DFT results

* reduced-density amorphous InGaZnO4 (ρ = 4.75 g cm⁻³), O atom (bonded to 2 Ga and 1 Zn; 3.84 Å from the defect) at an O vacancy (charge 0; the missing O was bonded to 1 In, 1 Ga and 1 Zn; nearest metals In at 1.7 Å, Ga at 1.7 Å, Zn at 2.4 Å, Ga at 3.0 Å and Zn at 3.7 Å): DFT-r2SCAN (remark: not checked against measurements; a learned potential made the glass; with the core hole its sign may differ) ΔE_B(O 1s, initial state) with respect to the pristine-film O average 0.25 eV, O 1s binding energy shift in the initial-state approximation, relative to the same atom without the defect 0.01 eV
* amorphous indium gallium zinc oxide with an atomic ratio of In:Ga:Zn = 10:1:1, O atom (bonded to 3 In and 1 Zn; 3.37 Å from the defect) at an O vacancy (charge +2; the missing O was bonded to 3 In and 1 Zn; nearest metals In at 2.5 Å, In at 2.5 Å, In at 2.6 Å, Zn at 2.7 Å and In at 3.3 Å): DFT-r2SCAN (remark: not checked against measurements; a learned potential made the glass; without the cell's charged background, about 0.2 eV higher per unit of positive charge; with the core hole its sign may differ) ΔE_B(O 1s, initial state) with respect to the pristine-film O average -0.12 eV, O 1s binding energy shift in the initial-state approximation, relative to the same atom without the defect -0.12 eV
* amorphous indium gallium zinc oxide with an atomic ratio of In:Ga:Zn = 2:2:1, O atom (bonded to 1 In, 1 Ga and 2 Zn; 2.63 Å from the defect) at interstitial H (charge -1; as H on metal; nearest metals In at 1.9 Å, In at 2.0 Å, In at 2.2 Å, Zn at 2.9 Å and Ga at 3.2 Å): DFT-r2SCAN (remark: not checked against measurements; a learned potential made the glass; usually not the lowest form at this charge; without the cell's charged background, about 0.2 eV higher per unit of positive charge; with the core hole its sign may differ) ΔE_B(O 1s, initial state) with respect to the pristine-film O average 0.24 eV, O 1s binding energy shift in the initial-state approximation, relative to the same atom without the defect -0.13 eV